First-principles data

When a C atom (bonded to 3 H and C; one of 3 alike) of intact adsorbed GaEt3 on bare monoclinic HfO2(001) (coverage 0.95 per nm²) is calculated with r2SCAN on r2SCAN+rVV10 geometries (remark: the surface is metastable, as it has a lower form), the ground-state partial charge on C from Bader analysis is -0.02 e, the Bader charge of C with the core hole (hole charge included) is -1.10 e, the ΔN_Bader of the adsorbate (core-hole state minus ground state, overestimates charge transfer) is 0.12 and the max–min spread in initial-state C 1s chemical shifts among like atoms is 0.24 eV.

When the product complex of the gas-phase ligand exchange PtF6 + SiH3N(CH3)2 → Pt(N(CH3)2)F5 + SiH3F (triplet) is calculated with r2SCAN-D4//ωB97X-D3(BJ) (remark: not checked against measurements; strong spin-orbit coupling is left out), the H − H(separated reactants) at 298 K is -354.5 kJ/mol.

We ran r2SCAN with semicore states on a Ga atom (bonded to 4 O at 1.82 to 1.88 Å) (the 2nd highest in coupling of 3 such) in amorphous gallium-zinc oxide (1:1 Ga:Zn) (defect-free, quenched sample 5) (remark: such values missed their lab check; a learned potential made the glass) and found that its ⁷¹Ga quadrupole coupling C_Q (eQV_zz/h) is 8.8 MHz.

When a free-standing (100) slab of polar orthorhombic (Pca21) HfO2 with 6 cation layers (polar axis c, 1×2 cell, bare, doped with 1 La for Hf and 1 F for O per 51 Å² cell, dopants in the middle layers) is calculated with PBEsol on r2SCAN+rVV10 geometries (remark: not checked against measurements), the La solution energy with hexagonal La2O3 and HF as sources and monoclinic HfO2 and H2O as sinks is -0.084 eV per La and the abs. change in face-to-face E_vac offset (doped vs. undoped) is 0.11 eV.